Computed values

Compound & Symmetry & Theory & Remark & Electron effective mass [m0] \\
\hline
cesium lead zinc sulfide (Cs$_2$PbZn$_2$S$_4$) & #12 & BLYP & - & 0.48 \\
GaPS2Se2 & C2 & WC & - & 0.62 \\
Li$_2$MgSe$_3$SnTe & #8 & DFT-HSE06 & - & 0.25 \\
aluminum indium tin oxide (Al$_3$InSnO$_8$) & #8 & DFT-PBEsol & - & 0.33 \\
S$_4$TeZn$_5$ & #44 & DFT-PBEsol & - & 0.14 \\
Cd$_2$HgSSe$_2$ & #8 & DFT-r2SCAN & - & 0.06 \\
Li6Au2IBr3 & C2 & DFT (LDA) & - & 0.53 \\
CsRb3HFBr2 & Pm & EV93 & - & 0.77 \\
gallium aluminum antimonide (Ga$_6$AlSb$_7$) & #160 & r2SCAN+D4 & - & 0.03 \\
NaSSeY & #160 & DFT-PBEsol & - & 0.51 \\
GaIn$_3$S$_3$Se & #6 & HISS+SOC & doubtful & 0.47 \\
SrMgO4 & C2 & WC & - & 1.25 \\
MgCd2C3N6 & C2/m & DFT-PBEsol & doubtful & 0.70 \\
MgO$_6$P$_2$ & #12 & optB88-vdW & - & 0.48 \\
GaAl3As2PSb & Pm & HISS & - & 0.14 \\
Ca3Zn3S5Se & P3m1 & DFT-r2SCAN & - & 0.24 \\
SrCaSbI & R3m & DFT-PBEsol & - & 0.37 \\
VAsO5 & P4/nmm & vdW-DF2 & - & 1.42 \\
beryllium zinc cadmium sulfide (BeZn$_2$CdS$_4$) & #111 & DFT-r2SCAN & - & 0.23 \\
CdAl4P4Se & R3m & DFT-r2SCAN & - & 0.35 \\
calcium tin sulfide (CaSn$_2$S$_3$) & #164 & DFT-PBEsol & - & 0.19 \\
strontium platinum oxide (Sr$_3$PtO$_4$) & #139 & DFT (LDA) & - & 0.76 \\
sodium strontium antimonide (NaSrSb) & #216 & DFT-PBEsol & - & 0.18 \\
calcium indium phosphide (CaInP) & #156 & DFT-r2SCAN & - & 0.34 \\
In$_2$SSe$_2$ & #9 & optB88-vdW & - & 0.15 \\
Sc2TaNbO8 & P2 & DFT-r2SCAN & - & 2.10 \\
sodium cadmium tin selenide (Na$_2$CdSnSe$_4$) & #82 & DFT (LDA) & - & 0.20 \\
CLi$_2$S$_3$ & #11 & rVV10 & - & 1.08 \\
Br$_2$PtTe & #11 & rVV10 & - & 0.41 \\
GeSi$_9$ & #44 & DFT-r2SCAN & doubtful & 0.27 \\
B$_2$CSe & #122 & DFT (LDA) & - & 0.32 \\
strontium tin selenide (SrSn$_2$Se$_3$) & #164 & DFT-PBEsol & doubtful: the gap is so narrow that the bands may be inverted & 0.15 \\